First-principles data

A chromium-for-silicon substitution in β-silicon carbide (neutral, 2 unpaired electrons, 1e20 defects/cm³) was studied in PBEsol (partly with r2SCAN force constants) + T-matrix and Boltzmann transport (remark: the same calculation in r2SCAN missed its lab check; leaves out scattering by the defect's spin or reorientation; from a small supercell, whose images affect the defect strongly), where its average phonon-defect scattering rate at 2 THz equals 0.14 ns⁻¹, its average phonon-defect scattering rate at 3 THz equals 0.90 ns⁻¹, its average phonon-defect scattering rate at 4 THz equals 4.3 ns⁻¹, its average phonon-defect scattering rate at 6 THz equals 160 ns⁻¹, its average phonon-defect scattering rate at 8 THz equals 100 ns⁻¹ and its average phonon-defect scattering rate at 12 THz equals 64 ns⁻¹.